First-principles data

[r2SCAN] Rb₂MgSiS₄ in C2, monoclinic: magnetic moment = 0.00 μB/atom
[r2SCAN] La₂CrO₆ in C2/c, monoclinic: magnetic moment = 0.00 μB/atom
[r²SCAN+rVV10] Mn2TlAsSe in I4mm: magnetic moment = 0.00 μB/atom
[HSE06] Re3BeAlSi4 in I4mm: magnetic moment = 0.00 μB/atom